[unimolecular rate theory on r2SCAN-D4//PBE0-D3(BJ)] gaseous AlCp, partial pressure 10 Pa in 100 Pa of N₂ (remark: the same calculation in ωB97M-V missed its lab check on main-group rates): log10 of an upper bound on the total one-step unimolecular decomposition rate in s⁻¹ (100 °C) = -35.5, log10 of an upper bound on the total one-step unimolecular decomposition rate in s⁻¹ (200 °C) = -24.2, log10 of an upper bound on the total one-step unimolecular decomposition rate in s⁻¹ (300 °C) = -16.8, log10 of an upper bound on the total one-step unimolecular decomposition rate in s⁻¹ (400 °C) = -11.7, temperature at which an upper bound on the total one-step unimolecular decomposition rate reaches 0.01 s⁻¹ = 730 °C
[unimolecular rate theory on ωB97M-V//PBE0-D3(BJ)] gaseous CH2CHCHCHCCH, 10 Pa in 100 Pa of N2 (remark: this method missed its lab check on main-group rates; faster routes may be missing): log10 of an upper bound on the total one-step unimolecular decomposition rate in s⁻¹ (100 °C) = -38.1, log10 of an upper bound on the total one-step unimolecular decomposition rate in s⁻¹ (200 °C) = -26.4, log10 of an upper bound on the total one-step unimolecular decomposition rate in s⁻¹ (300 °C) = -18.8, log10 of an upper bound on the total one-step unimolecular decomposition rate in s⁻¹ (400 °C) = -13.4, temperature at which an upper bound on the total one-step unimolecular decomposition rate reaches 0.01 s⁻¹ = 795 °C